Q: What does r2SCAN meta-GGA give for LiCoO2 [P-1]?
A: The magnetic moment is 0.0 μB per atom.

Task: estimate the r2SCAN meta-GGA result for YBO3 [R-3c].
Answer: formation energy -3.3 eV per atom

Q: What does r2SCAN+rVV10 give for spinel CdGa2O4?
A: The volume is 11 Å³ per atom.

Q: What does r2SCAN+U give for NiReO3 [P-31c]?
A: The largest atomic moment is 1.64 μB, the magnetisation is 0.00 T and the lead of parallel spins over the best other order is -32 meV per magnetic atom.

Task: estimate the r2SCAN meta-GGA result for CoPt3O6 [Cmmm].
Answer: density 11.03 g/cm³, energy above competing phases 43 meV/atom and cohesive energy 4.64 eV/atom

Q: What does r2SCAN meta-GGA give for α-Li3BO3?
A: The formation energy is -2.4 eV per atom.

Q: What does DFT (PBE) give for Ta4WGe3B [P-31m]?
A: The density is 13.81 g/cm³, the energy above competing phases is 38 meV/atom, the cohesive energy is 6.84 eV/atom and the states at Fermi level is 0.44 per eV per atom.

Task: estimate the DFT (PBE) result for U5N4Te3 [P4/mmm].
Answer: magnetic moment 1.0 μB per atom

Q: What does DFT (PBE) give for LiNbIrGa [F-43m]?
A: The volume is 15 Å³ per atom.

Task: estimate the PBE0 result for K3CuO3 [P63/m].
Answer: band gap by PBE0 3.06 eV

Q: What does HSE06 hybrid DFT give for CsInCl2F2 [P4/mmm]?
A: The calculated least direct gap is 5.00 eV, the density is 3.83 g/cm³ and the energy above competing phases is 5 meV/atom.

Q: What does r2SCAN meta-GGA give for Sr2HfZrO6 [P21/c] (spin polarization neglected)?
A: The calculated band gap is 4.5 eV.